| compound | symmetry | method | result |
|---|---|---|---|
| InRu3Ta2 | P4/mmm, #123 | DFT (r2SCAN) | real permittivity ε′ at 633 nm 17; imaginary part of the relative permittivity at 633 nm 23 |
| Cl5HgPt | C2/c, #15 | r2SCAN+rVV10 | optical absorption per unit volume of a small spherical particle in water between 400 and 700 nm 5.9 μm²/μm³; optical absorption per unit volume of a small spherical particle in water between 700 and 1350 nm 13 μm²/μm³ |
| BaFTe | C2/m, #12 | r2SCAN+rVV10 | formation energy per atom -2.8 eV per atom |
| Al2Nb2Zr | P4/mbm, #127 | DFT (r2SCAN) | intensity reflection coefficient at 450 nm 49 %; intensity reflection coefficient at 550 nm 48 %; intensity reflection coefficient at 633 nm 47 %; intensity reflection coefficient at 650 nm 47 % |
| Pd8Zn2Al | C2/m | DFT (r2SCAN) | Pd 4d contribution to N(EF) in states per eV per Pd atom 0.28; Zn 3d contribution to N(EF) in states per eV per Zn atom 0.006; Al 3p contribution to N(EF) in states per eV per Al atom 0.31 |
| ZnBeTe2 | Pmn21 | r2SCAN with spin–orbit coupling | spin-orbit split-off energy 0.87 eV; spin-splitting energy ΔE (VB) 2 meV; spin-splitting parameter α of the valence band 0.26 eV Å; conduction-band spin splitting 0.00 meV; conduction band spin splitting parameter αc 0.08 eV Å |
| alpha-gadolinium disilicate | - | hybrid DFT (HSE06) | computed smallest direct gap 6.50 eV |
| Br6CaNpRb | P-31c, #163 | r2SCAN+U | principal component of the electric field gradient at the rubidium site -0.39 ×10²¹ V/m²; EFG asymmetry parameter η at the Rb site 0.00; magnitude of CQ(Rb) 1.26 MHz; highest Rb NQR frequency 0.629 MHz; principal component of the electric field gradient at the calcium site 0.158 ×10²¹ V/m²; EFG asymmetry parameter η at the Ca site 0.00 |
| Ag4ZnIn7 | P-3m1 | DFT (r2SCAN) | CIELAB lightness L* 93; CIELAB red-green coordinate a* 0.00; b* 0.00; C*ab 0.00 |
| Co4LiSb4V3 | I-42m, #121 | DFT (r2SCAN) | mh (∥ ab) 2.3 m_0; effective hole mass along the crystallographic c axis 1.6 m_0 |
| BaIn2Sn2 | I4/mmm | DFT (r2SCAN) | computed fundamental gap including spin–orbit effects 0.00 eV |
| LuSiTi | P4/nmm, #129 | DFT (r2SCAN) | magnetic moment per atom 0.2 μB/atom |
| C3Cr2Er2 | C2/m, #12 | DFT (r2SCAN) | mean atomic volume 13 Å^3/atom |
| Au2Ni | I4/mmm, #139 | DFT (r2SCAN) | optical absorption per unit volume of a small spherical particle in water between 400 and 700 nm 19 μm²/μm³; optical absorption per unit volume of a small spherical particle in water between 700 and 1350 nm 3.7 μm²/μm³ |
| AgI4NaTl2 | P2/m, #10 | r2SCAN+rVV10 | principal component of the electric field gradient at the sodium site 0.124 ×10²¹ V/m²; EFG asymmetry parameter η at the Na site 0.38; magnitude of CQ(Na) 0.313 MHz; highest Na NQR frequency 0.160 MHz; principal component of the electric field gradient at the silver site 0.51 ×10²¹ V/m²; EFG asymmetry parameter η at the Ag site 0.64 |
| HgLi2O2 | I4/mmm, #139 | DFT (r2SCAN) | mean atomic volume 12 Å^3/atom |
| CaGe2IrRu | I-4m2, #119 | DFT (r2SCAN) | density of states at the Fermi level with spin-orbit coupling 0.49 per eV per atom |
| CaCuSr3 | P21/m, #11 | DFT (r2SCAN) | n(Cu 3d) per atom summed over filled states 9.9; occupied Cu 3d band centre relative to EF -2.92 eV |
| BrCl3K2Pd | Amm2, #38 | r2SCAN+rVV10 | n(Cl 3p) per atom summed over filled states 5.6; occupied Cl 3p band center relative to the valence band maximum -2.44 eV |
| Ca2Cu3O5 | Cmmm | DFT (r2SCAN) | principal component of the electric field gradient at the calcium site -1.00 ×10²¹ V/m²; EFG asymmetry parameter η at the Ca site 0.32; magnitude of CQ(Ca) 0.990 MHz; highest Ca NQR frequency 0.210 MHz |
| Hf2ZrFeCu2Al3 | Amm2 | DFT (r2SCAN) | largest sphere-integrated spin magnetisation 1.64 Bohr magnetons |
| C16H11Cl4CsO6 | P-1, #2 | r2SCAN+rVV10 | elastic tensor component C44 4.9 GPa; elastic tensor component C55 7.1 GPa; elastic tensor component C66 7.2 GPa; elastic tensor component C14 -0.4 GPa; elastic tensor component C15 3.6 GPa; elastic tensor component C16 1.6 GPa |
| CuPd2Ti | P4/mmm, #123 | DFT (r2SCAN) | optical absorption per unit volume of a small spherical particle in water between 400 and 700 nm 9.2 μm²/μm³; optical absorption per unit volume of a small spherical particle in water between 700 and 1350 nm 3.9 μm²/μm³ |
| CrNi9Zn2 | P4/mmm, #123 | DFT (r2SCAN) | average Bader volume of Cr 9.6 Å³; average Bader volume of Ni 11.2 Å³; average Bader volume of Zn 10.4 Å³ |